## ordered FeAsTe₀.₇₅Se₀.₂₅ (P1)
HSE06 results
formation energy: -0.01 eV/atom

## Ta2VRh3Ni6 (C2/m)
PET-OMat-S (machine-learned potential) results
formation energy: -0.38 eV/atom

## ordered FrLiZn₀.₅Hg₀.₅Se₂ (C222)
PBEsol results
formation energy: -0.98 eV/atom

## Ti₂C (Pnma)
PBEsol results
formation energy: -0.70 eV/atom